Simulation summary

Within r2SCAN+D3(BJ)-ATM, orthorhombic Ti₃Ru₃IrPt₂Sn₃ in Imm2 (+1.5% uniaxial strain along [100]) (remark: doubtful: the average over energy may be far from the value at the Fermi level itself, and can even change the other way) is found to have a density of states N(E) averaged over approximately E_F ± 0.4 eV of 0.326 states/eV per atom.
triclinic C₃₀H₁₂O₄ in P-1 (at 2 GPa) was studied in rVV10, where its longest C bond length in the first coordination shell equals 1.457 Å and its relative volume change equals -8.765 %.
Sn2Zr2S7Se in P3m1 was studied in rev-vdW-DF2, where its E_onset (α = 10 μm⁻¹) equals 1.554 eV, its reflectance at 589 nm equals 35.19 %, its optical constant n at 589 nm equals 3.382, its extinction coefficient κ (λ = 589 nm) equals 1.293, its optical constant n at 193 nm equals 1.851 and its extinction coefficient κ (λ = 193 nm) equals 2.368.
Within HSE, monoclinic RbCdInI₄Br₂ in C2 (+1.5% biaxial strain in the (001) plane) is found to have a calculated minimum direct energy gap of 3.026 eV, a ΔE vs. the undeformed cell of 1.519 meV per atom and an average in-plane stress (tensile positive) of 0.395 GPa.
Within evGW0@r2SCAN, orthorhombic BaPbAl₄Se₄Te₄ in C222 (on the lattice of BaCaAl4Se4Te4) is found to have an E_onset (α = 10 μm⁻¹) of 3.252 eV, a reflectance at 589 nm of 22.50 %, an optical constant n at 589 nm of 2.805, an extinction coefficient κ (λ = 589 nm) of 0.000, an optical constant n at 193 nm of 2.071 and an extinction coefficient κ (λ = 193 nm) of 2.058.
Cu2GaAlS4 in C2 was studied in MACE-MPA-0 (machine-learned potential), where its V/N equals 19 Å³/atom.
Within PBEsol+D3(BJ), HgGaCl4 in P-1 (at 1 GPa) is found to have a V/N of 22 Å³/atom.
Within GGA-PBEsol, rhombohedral indium gallium arsenide (In₄GaAs₅) in R-3m (remark: doubtful) is found to have a density of states N(E) averaged over approximately E_F ± 0.2 eV of 0.528 states/eV per atom.